Calculated properties

[HISS] wurtzite GaN (P63mc), Ca on Ga's site next to P on N's site, net spin 0 μB at charge +1 and 1 μB at charge 0, in a metastable form at charge 0: ΔQ in the one-dimensional configuration coordinate diagram (+1/0) = 7.15 amu^½ Å, largest atom displacement on changing charge state, +1/0 = 0.68 Å